r2SCAN+SOC run on HfZrO4 (#119), (100) face, d_slab = 8.0 Å (remark: doubtful: it includes the strain energy of another functional's geometry) finished: surface energy σ = 1.09 J/m^2
AM05 run on In6As3SbP2 (P31m), (10-10) surface, 12.9 Å film (remark: doubtful: it includes the strain energy of another functional's geometry) finished: surface energy σ = 0.49 J/m^2
PBE run on Pt2GeSi (Pmn21), (100) surface, 7.3 Å film finished: surface energy σ = 1.22 J/m^2
PBE run on NbMo2 (#164), (0001) face, d_slab = 8.4 Å finished: surface energy σ = 3.10 J/m^2
EAM (force field) run on AuAg2 (P-3m1), (10-11) surface, 4.8 Å film finished: surface energy σ = 0.91 J/m^2
MACE-MPA-0 (machine-learned potential) run on wolframite-type ZnWO4, (001) face, d_slab = 7.5 Å finished: surface energy σ = 1.01 J/m^2
PET-OMAD-S (machine-learned potential) run on CaAg (Cmcm), (100) surface, 8.1 Å film finished: surface energy σ = 0.69 J/m^2
rigid-ion Morse (force field) run on MgSiO3 (C2/m), (100) surface, 10.3 Å film finished: surface energy σ = 1.23 J/m^2